DFT results

CCO* dissociation to C2* + O* at the (10-15) surface of ruthenium by rev-vdW-DF2 (remark: not checked against measurements) => reaction energy (each species adsorbed separately) -0.94 eV